## Pd2AgSn [P4/mmm], on the lattice of Pd2CuSn
DFT (LDA) results
density of states within about 0.2 eV of the Fermi level: 0.421 states/eV per atom
mean Fermi velocity: 6.512 10⁵ m/s

## PtNiCo8 [#156]
DFT-r2SCAN results
net moment: 1.5 μB per atom